* Cd-doped InAlP$_2$ (P-4m2, 3.12% of Al sites substituted, 3.4×10²⁰ cm⁻³), ordered alloy, periodic array of neutral dopants, at the undoped r2SCAN lattice, no spin-orbit coupling: r²SCAN (remark: the same calculation in HSE06 missed its lab check) calculated doped-minus-undoped band gap difference using the host-like band edges -0.032 eV
* orthorhombic zirconium silicide ZrSi$_2$ in Cmcm, vacancy-assisted Ti migration, on Zr's site, paired with a vacancy of Zr, axes c < a < b: optB86b-vdW on r2SCAN geometries (remark: not checked against measurements) solute–vacancy binding energy (positive = attractive) 0.14 eV